First-principles data

| Compound | Symmetry | System | measured | Method | Remark | Result |
|---|---|---|---|---|---|---|
| CsRbIn2O2 | Cm | (010) surface, 3.6 Å film | - | HSE03+SOC | doubtful: the cells may differ in a second way, such as a distortion that only some of them made, so their differences needn't come from the stated change | CBM depth below vacuum 1.26 eV |
| Ag6SnSb | P4/mmm | Pb substituting for Sn, 1 in 4 | - | r2SCAN+SOC | doubtful | DOS near E_F (about ±0.4 eV) 0.265 states/eV per atom |
| monoclinic Pt3NiNb8 | C2/m, No. 12 | - | - | MACE-MPA-0 (machine-learned potential) | - | transverse sound velocity v_t of the polycrystalline aggregate 2.055 km/s; Debye temperature from elastic constants 269.9 K |
| trigonal Al6Au3Co | P3m1, No. 156 | Cu at the Au position (next to 7 Al), 1-in-12 replacement | - | HSE12s | - | DOS near E_F (about ±0.4 eV) 0.172 states/eV per atom |
| SrCuCo2F8 | Cmmm | - | - | hybrid DFT (HSE06) | - | calculated band-gap energy 2.84 eV |
| monoclinic MoCsO3 | P2_1/m, No. 11 | (001)-oriented surface, 14.2 Å slab | - | DFT-PBEsol | - | CBM depth below vacuum 2.05 eV |
| V4C2PS | P-6m2 | - | - | PBEsol+DMFT | - | largest screened d-shell local moment in the paramagnetic phase 0.180 Bohr magnetons; largest equal-time local magnetic moment of any d shell 1.796 Bohr magnetons; m*/m_band 1.226 |
| orthorhombic HfMnMgSe4 | Imma, No. 74 | In at the Mn position, 1-in-4 replacement | - | DFT (r2SCAN) | doubtful: the moment doesn't fit the electron count, so bands are partly filled on this k-mesh | net spin magnetic moment per cell 4.907 Bohr magnetons; maximum site-projected spin moment 4.506 Bohr magnetons |
| Ti5Ta | P-62m | (10-10) surface, 13.0 Å film | - | DFT (r2SCAN) | doubtful: it includes the strain energy of another functional's geometry | surface energy γ 1.93 J/m2 |
| tetragonal yttrium sulfide fluoride | - | (100)-oriented surface, 3.7 Å slab | - | DFT (r2SCAN) | - | calculated band-gap energy 3.60 eV |
| chalcopyrite copper aluminum sulfide | I-42d, No. 122 | Pt at the Al position, 1-in-8 replacement | - | DFT (LDA) | doubtful: it includes the strain energy of another functional's geometry | ΔE_sub 3.59 eV |
| Cd7HgS7Se | R3m | neutral S vacancy (site 3 of 7), 48-atom cell | - | HISS+SOC | - | calculated largest E_g near the Fermi energy 1.504 eV; calculated energy gap between occupied and unoccupied states 1.504 eV |
| monoclinic LaK3F6 | C2/m, No. 12 | (010)-oriented surface, 13.3 Å slab | - | SevenNet-l3i5 (machine-learned potential) | - | surface energy γ 0.25 J/m2 |
| cubic SnAgMg | F-43m, No. 216 | (110)-oriented surface, 9.1 Å slab | - | DFT (r2SCAN) | - | surface energy γ 0.85 J/m2 |
| orthorhombic Ir5Mn | Cmmm, No. 65 | (010)-oriented surface, 22.7 Å slab | - | DFT (r2SCAN) | - | calculated band-gap energy 0.00 eV |
| ordered YAs0.5Sb0.5 | - | slab cut parallel to the (11-20) plane, ca. 8 Å thick, in the ordered crystal's own setting | - | DFT (LDA) | - | calculated band-gap energy 0.00 eV |
| rhombohedral SnMn2MgO6 | R3, No. 146 | F at the O position (site 1 of 2), 1-in-24 replacement | - | DFT (LDA) | - | net spin magnetic moment per cell 33 Bohr magnetons; maximum site-projected spin moment 4.684 Bohr magnetons |
| tetragonal NaRbSe | P4/nmm, No. 129 | (100)-oriented surface, 4.8 Å slab | - | HSEsol | - | calculated band-gap energy 2.21 eV |
| hexagonal PbZnCa | P6_3mc, No. 186 | (10-10)-oriented surface, 12.2 Å slab | - | DFT-PBEsol | - | surface energy γ 1.06 J/m2 |
| tetragonal Mo2WTa3 | P4/mmm, No. 123 | (110)-oriented surface, 9.0 Å slab | - | optB88-vdW | - | work function Φ 4.36 eV |
| monoclinic FeTa2O6 (iron(II) tantalate) | C2/m, No. 12 | neutral O monovacancy (next to 1 Ta), 36-atom supercell | - | DFT-PBEsol | - | average displacement of first-nearest-neighbor atoms away from the defect site 0.045 Å; maximum host-atom displacement 0.486 Å |
| orthorhombic CuAg5Mg2 | Pbam, No. 55 | Zn at the Mg position, 1-in-8 replacement | - | DFT (r2SCAN) | - | DOS near E_F (about ±0.4 eV) 0.273 states/eV per atom |
| Y3Sc2 | C2/c | (001) surface, 4.1 Å film | - | hybrid DFT (HSE06) | - | calculated band-gap energy 0.00 eV |
| beta-GaS | P63/mmc | Ge substituting for Ga, 1 in 16 | undoped GaS (hexagonal, P63/mmc): band gap = 2.59 eV (indirect) | PBEsol+D3(BJ) | - | calculated largest E_g near the Fermi energy 0.680 eV; calculated energy gap between occupied and unoccupied states 0.000 eV |